formula; theory; remark; electron injection barrier [eV]; hole injection barrier [eV]
Ta₂Ni/N-terminated diamond(100); r2SCAN with HSE06 band edges; this method failed its lab check; 3.69; 1.61
Zr2Pd on Si(001); r2SCAN with HSE06 band edges; this method failed its lab check; 0.29; 0.83
Ta₅Si₃/Si(100), with Ca segregation; r2SCAN with HSE06 band edges; this method failed its lab check; 0.32; 0.80
Y₅Si₃/Si(111); r2SCAN with HSE06 band edges; this method failed its lab check; 0.33; 0.79
ZrSi₂(001) [Cmcm] on BaTe₂(100) [I4/mcm]; r2SCAN+rVV10 with HSE06 band edges; this method failed a lab check: a barrier's change between two metals on one substrate; 1.11; -0.03
CoZn₁₃/Si(110); r2SCAN with HSE06 band edges; this method failed its lab check; 0.53; 0.59
IrSi/BeTe(110); r2SCAN with HSE06 band edges; "this method failed a lab check: a barrier's change between two contacts on one III–V crystal; this method failed a lab check: a barrier's change between two nitrides or other such compounds on Si or Ge"; 1.80; 0.61
NbSe₂(0001) [P6₃/mmc] on Ta₂O₅(111) [C2/c]; r2SCAN+rVV10 with HSE06 band edges; this method failed a lab check: a barrier's change between two metals on one substrate; 2.36; 2.33